Crystal & Space group & Case & Method & Remark & Result & measured \\
\hline
Hf2TiSnS8 & P2/m & sheet, 1 layer & PBE+D3(BJ) & - & enthalpy of formation -1.20 eV/atom & - \\
Al1 O3 Sc1 & R3c & - & DFT (PBE) & doubtful & effective mass of electrons 2.86 mₑ & - \\
hexagonal HfB$_2$ & - & (11$\bar{2}$0) facet, 9.4 Å thick film & vdW-DF & - & computed E$_g$ 0.00 eV & bulk HfB2 (P6/mmm): band gap = 0 eV (a metal, no gap) \\
Au1 Cd1 Sn2 & - & (10$\bar{1}$0) slab, film thickness ~12 Å, plane indexed on the ordered lattice & DFT (PBE) & - & electronic DOS in a window of about ±0.2 eV centered on the Fermi energy 0.381 states/eV per atom & - \\
Ge1 Hf1 O4 & Cmmm & (1 0 0) facet, 13.1 Å thick film & optB88-vdW & doubtful: it includes the strain energy of another functional's geometry & surface energy per unit area 1.06 J/m² & - \\
cubic Cs3AlF6 & Fm-3m & neutral Cs vacancy (6-fold site), 40-atom cell & DFT (r2SCAN) & doubtful: the cells may differ in a second way, such as a distortion that only some of them made, so their differences needn't come from the stated change & average outward breathing displacement of the defect's nearest neighbours -0.001 Å; maximum change in position of a host atom 0.712 Å & - \\
vacancy-ordered double perovskite Cs$_2$SnI$_6$ & - & (1 1 1) facet, 20.9 Å thick film & PBE0@PBE & - & electron affinity χ 4.95 eV & - \\
rock-salt AgBr & Fm$\bar{3}$m & (0 0 1) facet, 14.6 Å thick film & DFT (r2SCAN) & - & ionization potential (IP) 5.65 eV & AgBr (Fm-3m): ionisation energy = 6 eV (photoemission threshold) \\
N2 Ta1 Ti2 W1 & P4mm & - & DFT (PBEsol) & - & lowest zone-centre optic mode frequency (negative when imaginary) 78.12 1/cm & - \\
Ge1 Pd6 Si2 & P$\bar{6}$2m & (10$\bar{1}$0) facet, 5.7 Å thick film & DFT (r2SCAN) & - & workfunction 4.73 eV & - \\
Fe1 Ni1 & - & (101) slab, ~10 Å slab cut parallel to {111} of the cubic parent structure, with Al occupying the outermost Fe sites & DFT (r2SCAN) & - & total magnetic moment per atom 1.12 Bohr magnetons per atom & - \\
orthorhombic MgGeN$_2$ & Pna2$_1$ & (1 0 0) facet, 8.3 Å thick film & DFT (PBEsol) & - & electron affinity χ 3.53 eV & - \\
Ru1 Ta1 & R$\bar{3}$m & - & DFT (r2SCAN) & - & electronic DOS in a window of about ±0.4 eV centered on the Fermi energy 0.937 states/eV per atom & - \\
Ba2 O6 Ru1 Ti1 & Fm$\bar{3}$m & Ta substituting for Ti, 1 of 4 replaced & BLYP & - & electronic DOS in a window of about ±0.4 eV centered on the Fermi energy 0.322 states/eV per atom; spin polarization near E$_F$ -53.10 %; net magnetic moment of the simulation cell (spin only) 6.872 μ_B; maximum site-projected spin moment 1.115 μ_B & - \\
Hf2TaNbC4 & P4/mmm & (110) surface, 11.4 Å film & RPBE & - & workfunction 3.11 eV & - \\
ordered Ga$_{0.4}$In$_{0.6}$As & R3m & (11$\bar{2}$0) facet, 8.4 Å thick film & DFT-LDA & - & computed E$_g$ 1.01 eV & - \\
IrCo2Pt & I-4m2 & - & DFT (PBE) & - & total magnetic moment per atom 0.86 Bohr magnetons per atom & - \\
ordered MgIn$_{0.5}$Al$_{1.5}$O$_4$ & R$\bar{3}$m & neutral Al-site vacancy, simulation box of 28 atoms & DFT (PBEsol) & - & average outward breathing displacement of the defect's nearest neighbours 0.208 Å; maximum change in position of a host atom 0.300 Å & - \\
Mg1 Ni1 O2 & R$\bar{3}$m & (11$\bar{2}$0) facet, 9.0 Å thick film & DFT (PBE) & - & total magnetic moment per atom 0.46 Bohr magnetons per atom & - \\
C3 Hf4 N1 & Pm$\bar{3}$m & Ta substituting for Hf (next to 6 C), 1 of 16 replaced & rSCAN & - & electronic DOS in a window of about ±0.4 eV centered on the Fermi energy 0.180 states/eV per atom & - \\
Ag1 Al8 Cu1 Ni6 & Cmmm & - & DFT (r2SCAN) & doubtful: it includes the strain energy of another functional's geometry & enthalpy of formation -0.54 eV/atom & - \\
Ir2 Sr1 & I4$_1$/amd & La substituting for Sr, -1% equibiaxial strain parallel to (001), La doping level 12.5% & DFT (PBE) & - & electronic DOS in a window of about ±0.4 eV centered on the Fermi energy 0.920 states/eV per atom & - \\
TaC & P3m1 & neutral Ta interstitial, 30-atom cell & DFT (PBE) & - & electronic DOS in a window of about ±0.4 eV centered on the Fermi energy 0.382 states/eV per atom & - \\
zinc-blende Si$_{0.5}$Sn$_{0.5}$ & - & neutral Li in an interstitial position, Sn-rich environment, 32 atoms per supercell & DFT (r2SCAN) & doubtful: it includes the strain energy of another functional's geometry & E$_f$ 0.29 eV & - \\